Calculated properties

amorphous In-Zn oxide (In:Zn = 2:1), O atom (bonded to 4 In; 3.14 Å from the defect) at interstitial H (charge -1; as H on metal; nearest metals In at 1.8 Å, In at 2.1 Å, In at 2.7 Å, Zn at 3.1 Å and Zn at 3.4 Å) / LAK on r²SCAN geometries (remark: such values missed their lab check; a learned potential made the glass; usually not the lowest form at this charge) / quadrupole coupling C_Q of ¹⁷O -1.62 MHz
cubic indium sesquioxide, Gd replacing In, Wyckoff position 24d, 6-fold coordinated by O, mean distance 2.19 Å, chemical potentials at the lowest formation energy: Δμ(Gd) = -4.81 eV, Δμ(In) = -0.02 eV (referenced to the elements) / r²SCAN with HSE06 band edges (remark: the guest's 4f shell is frozen; not checked against measurements) / formation energy with Fermi level at valence band top (charge 0) 0.49 eV / formation energy with Fermi level in mid gap 0.49 eV
the reaction CHCHC* → CHC* + CH* on Ni(111) / harmonic transition-state theory on rev-vdW-DF2 (remark: this method missed its lab check on barriers) / log10 of the forward rate constant in s⁻¹ (200 °C) 3.9 / log10 of the forward rate constant in s⁻¹ (300 °C) 5.5 / log10 of the forward rate constant in s⁻¹ (400 °C) 6.7 / log10 of the backward rate constant in s⁻¹ (300 °C, per site at unit coverages) 4.2
amorphous AlF3 (a-AlF3), reaction Al* + 3 F* + 2 HI(g) → Al vacancy + AlFI2(g) + 2 HF(g) at a top Al atom (originally bonded to 5 F), A = 1.39 nm² per surface cell / RPBE//r²SCAN+rVV10 (remark: r2SCAN+rVV10 missed its lab check on which materials etch; one site of one small amorphous model) / overall reaction energy per atom removed 2.98 eV
H3PO4-assisted SiF3-NHSiH3 + H2O reaction (aqueous Si–N cleavage, silicon nitride cluster model), associative pathway, 3 additional explicit waters, etchant concentration 1 mol/L / ωB97M-V/C-PCM//B3LYP-D4 (remark: this method missed its lab check) / Gibbs energy of the fourth intermediate relative to the separated reactants (adduct, 25 °C) -31.7 kJ/mol / Gibbs energy of the fifth transition state relative to the separated reactants (Si-O breaks, 25 °C) 9.3 kJ/mol / Gibbs energy of the fifth intermediate relative to the separated reactants (adduct, 25 °C) 0.7 kJ/mol / Gibbs energy of the product complex relative to the separated reactants (25 °C) -12.4 kJ/mol
monoclinic Hf0.5Zr0.5O2 (P21/c), epitaxially strained to the (001) plane of the polar phase at +3% biaxial strain, in its own lowest-energy orientation, single Hf16Zr16O64 SQS / r²SCAN+rVV10 / effective coordination number of Hf 6.7 / mean bond length of Hf 2.132 Å / effective coordination number of Zr 6.6 / mean bond length of Zr 2.144 Å / effective coordination number of O 3.4 / mean bond length of O 2.141 Å
the gas-phase dissociative electron attachment e⁻ + SbHCl2 → SbHCl + Cl⁻ / PBE0-D3(BJ)//ωB97X-D3(BJ) (remark: not checked against measurements) / thermochemical threshold energy at 0 K -0.23 eV
bare Ru(0001), reaction HfCl4 → HfCl3* + Cl* at a full inhibitor layer of C6H6 (bound by C6H6 → C6H6*; 2.5 per nm²), 1.57 nm² cell, gas at 10 Pa / transition-state theory on rev-vdW-DF2//r²SCAN+rVV10 (remark: not checked against measurements; the inhibitors move aside, over an unknown barrier; with estimated vibrations) / Arrhenius activation energy of the reaction from the adsorbed state (250 °C) 0.84 eV / log10 of the rate constant of the reaction from the adsorbed state in s⁻¹ (250 °C) 3.9 / log10 of the reverse rate constant in s⁻¹ (250 °C) 8.2 / log10 of the forward rate per site in s⁻¹, ignoring the reverse reaction (250 °C) -5.4
rutile TiO2 supercell (8 formula units) with 1 Al and 1 Ta substituting for Ti atoms, most stable structure found, P1 symmetry, monodomain (101) film epitaxially constrained to IrO2, axes referred to ideal rutile, evaluated at fixed strain and 0 K / LDA (remark: the same calculation in r2SCAN+rVV10 missed its lab check; for one orientation of the dopants; undoped rutile TiO2 comes out much too soft) / mean static permittivity 103 / static permittivity normal to the film 102 / static permittivity along a 126 / static permittivity along b 95.4 / static permittivity along c 86.9
Si3N4(0001) (β phase) covered by NH2 at 6.0 per nm² and NH at 6.0 per nm², etch step (*N)2SiF2 + FNO(g) → (*N)SiF3 + *N(NO) (FNO breaking the Si-N back bond; once the site has reacted with 1 HF; the site also has a dative bond to *NH2), A = 1.50 nm² per surface cell / rev-vdW-DF2//r²SCAN+rVV10 (remark: r2SCAN+rVV10 missed its lab check on barriers; a lower path may exist) / activation barrier (from the adsorbed state) 0.60 eV / transition-state energy (relative to the separated reactants) 0.19 eV / reverse barrier 0.72 eV / overall barrier (largest rise from any state to a later one) 0.60 eV
elemental silicon-I, substitutional Sb atom neighboring a N interstitial defect, charge +1, spin 1/2, about Cs symmetry, nucleus: Si with 4 Si at 2.36 to 2.37 Å, 9.54 Å from the atom with the most spin / DD-PBE0 on HSE06 geometries (remark: sensitive to the k-mesh; the isotropic part lacks core polarization) / isotropic ²⁹Si hyperfine coupling a -9.60 MHz / axial ²⁹Si hyperfine coupling b (A∥ = a + 2b) -1.19 MHz
Si2N2O (space group Cmc21), Ge on Si's site, charge -1, spin 1/2, about C1 symmetry, nucleus: Si with 1 O at 1.63 Å and 3 N at 1.69 to 1.74 Å, 3.1 Å from the atom with the most spin / PBEsol on HSE06 geometries (remark: this charge is never the stable one; the isotropic part lacks core polarization) / isotropic ²⁹Si hyperfine coupling a -10.5 MHz / axial ²⁹Si hyperfine coupling b (A∥ = a + 2b) -1.24 MHz